At the WC level, Fe2 Ni3 Pt3 (No. 22) shows a density of states within about 0.4 eV of the Fermi level of 0.897 states/eV per atom, a spin polarisation near the Fermi level of -54.43 % and a largest spin moment on one atom of 3.076 μB. At the DFT-r2SCAN level, an Ag1 La1 Mg1 Pd1(11-20) slab (No. 160) (7.0 Å film) shows a mean distance to the nearest neighbour of 2.790 Å, a distance between the film's outermost nuclei of 4.772 Å and a shortest distance between two atoms of 2.635 Å.